Computed values

CoNi3Au2Cu2N2 (space group Fmmm) | LDA (remark: doubtful: it includes the strain energy of another functional's geometry) | ΔH_mix relative to Ni2AuCuN (P4/mmm) and Co2AuCuN (P4/mmm) 6.676 meV/atom